DFT results

crystal, space group, case, theory, remark, result
amorphous SiO2 with 4.1 OH/nm², -, "reaction O-SiMe(OMe)2* + H2O → O-SiMe(OH)(OMe)* + MeOH (co-reactant's ligand exchange; following O-H* + SiMe(OMe)3 → O-SiMe(OMe)2* + MeOH; the grafted Si is bonded to one O of the surface), 1.45 nm² cell", transition-state theory on ωB97M-V//r2SCAN+rVV10 with a CCSD(T) cluster correction, r2SCAN+rVV10 missed its lab check on barriers; one patch of a glass that a learned potential made, "log10 of the surface reaction rate constant in s⁻¹, starting from the adsorbed state, at 300 °C 1.3; log10 of the surface reaction rate constant in s⁻¹, starting from the adsorbed state, at 400 °C 2.7"
L12 PbPd3, -, r2SCAN structure, HSE06 hybrid DFT, -, "product of bulk resistivity and electron mean free path, ρ₀λ, for constant mean free path 53.1 ×10⁻¹⁶ Ω m²"
reaction Pt(cod)* → Pt* + cod* on Si-terminated PtSi(011) (axes b < a < c), -, "cod: 1,5-cyclooctadiene", harmonic transition-state theory on RPBE//rev-vdW-DF2, the saddle has no imaginary mode on a rigid slab, "log10 of the rate constant of the forward reaction in s⁻¹ at 200 °C -11.4; log10 of the rate constant of the forward reaction in s⁻¹ at 300 °C -7.2; log10 of the rate constant of the forward reaction in s⁻¹ at 400 °C -4.3; log10 of the reverse rate constant in s⁻¹ at 300 °C, per site at unit coverages -3.0"
the reaction Co(Me-amd)* → Co(CH3NC(CH3)NCH2)* + H* on Co/Si-terminated CoSi2(110), -, "Me-amd: N,N'-dimethylacetamidinate", optB88-vdW//rev-vdW-DF2, the same calculation in rev-vdW-DF2 missed its lab check, activation energy from the adsorbed reactant 0.88 eV
O adatom on Ru(10-10), -, "1.4 O atoms/nm², most stable site", rev-vdW-DF2, -, "lowest of three vibrational eigenfrequencies with only the O atom free to move 306 cm-1; O vibrational frequency (second highest of three modes, frozen lattice) 314 cm-1; O vib. freq. (fixed host, max. of 3 modes) 514 cm-1"
tetragonal CuNb4Si, #124, r2SCAN structure, r2SCAN + SOC, -, Sharvin conductance per unit area through the (001) plane 0.663 ×10¹⁵ S/m²; Sharvin conductance per unit area through the (100) plane 0.402 ×10¹⁵ S/m²; Sharvin conductance per unit area through the (110) plane 0.417 ×10¹⁵ S/m²; Sharvin conductance per unit area through the (101) plane 0.604 ×10¹⁵ S/m²; Sharvin conductance per unit area through the (111) plane 0.572 ×10¹⁵ S/m²
beta-Ga2O3, C2/m, "N on O's site, on the O site with 3 Ga neighbours at a mean 1.87 Å, net spin 0 μB at charge +1 and 1 μB at charge 0", HISS, this method missed its lab check, (+/0) CTL above the VBM 2.10 eV; (+/0) CTL below the CBM 3.29 eV
"2-atom Cu cluster adsorbed on H-passivated Si(100)-2×1, one H bonded to every dimer atom", -, "lowest form found, unreacted with the surface", DFT (PBEsol), the same calculation in r2SCAN+rVV10 missed its lab check; an atom lies within the surface; includes the cost of raising sunken adatoms to the surface, Eb/n relative to isolated adatoms (positive = attractive) 0.15 eV; dissociation energy for loss of one atom as an isolated adatom 0.30 eV
an intermediate of the gas-phase ligand exchange CuI + Zn(C2H5)2 → Cu(C2H5) + Zn(C2H5)I, -, "singlet, with both the old and the new bonds, off the path", r2SCAN-D4//ωB97X-D3(BJ), not checked against measurements, ΔH(298 K) relative to separated reactants -139.7 kJ/mol
H at an interstitial site in amorphous In-Ga-Zn oxide (In:Ga:Zn = 4:2:3 at. ratio), -, "charge +1, as a hydroxyl whose O is bonded to In at 2.08 Å, In at 2.18 Å, Zn at 2.27 Å, with the next O 1.5 Å from H", r2SCAN meta-GGA, a learned potential made the glass; this method's wavenumbers just missed their lab check, harmonic ν(O-H) 2817 cm-1; r(O–H) 1.010 Å; Bader charge on H 0.64 e
isolated neutral Te–Bi atom pair, -, "lowest electronic state found, relative to the separate atoms", scalar-relativistic PBE0, "not checked against measurements; lacks spin-orbit coupling, which matters here", interaction energy at a separation of 2 Å 3.884 eV; interaction energy at a separation of 2.2 Å -0.382 eV; interaction energy at a separation of 2.4 Å -2.102 eV
gas-phase dissociative ionization e⁻ + GeMe3(NH2) → GeMe3 + NH2⁺ + 2 e⁻, -, -, B2GP-PLYP-D3(BJ)//ωB97X-D3(BJ), not checked against measurements, thermochemical threshold at 0 K 14.86 eV
amorphous InGaZnO_x (In/Ga/Zn molar ratio 4/1/1), -, "O atom (neighbours Ga at 1.84 Å (which has 4 O), Ga at 1.97 Å (4 O), In at 2.15 Å (5 O), Zn at 2.43 Å (4 O); 2.61 Å from the defect) at interstitial H (charge 0; as H on metal; nearest metals Zn at 1.8 Å, Zn at 2.3 Å, Zn at 2.3 Å, Ga at 2.3 Å and Ga at 2.5 Å)", LAK on r2SCAN geometries, a learned potential made the glass; the structure isn't a minimum in HSE06; this form is never the stable one in HSE06, one-third of the trace of the ¹⁷O hyperfine tensor -23.5 MHz; smallest-magnitude principal value of the ¹⁷O hyperfine tensor -14.0 MHz; intermediate-magnitude principal component of the oxygen-17 hyperfine interaction -14.1 MHz; ¹⁷O hyperfine principal value (largest in magnitude) -42.3 MHz
anatase titanium dioxide, -, "Ca atom occupying a Ti lattice site, with the pure elements as reservoirs", rev-vdW-DF2 with HSE06 band edges, not checked against measurements, formation energy with the Fermi level at midgap 4.18 eV; equilibrium charge state for a mid-gap Fermi level -2 e
cubic ruthenium monosilicide, #221, "V_Ru–B complex, B next to 2 Si and 4 Ru, host Si displaced off the lattice sites", r2SCAN meta-GGA, "rough, from a coarse k-mesh", relaxation volume ΔV_rel 4.4 Å3
nitrogen substituting for oxygen in amorphous indium zinc oxide with In:Zn = 2:1, -, "Fermi level at the conduction band minimum, against ½N2 and ½O2", DD-PBE0, "a learned potential made the glass; not checked against measurements, and a related check on crystals missed; a single hole may be bound too weakly", "σ(E_f) over sites, q = 0 0.21 eV"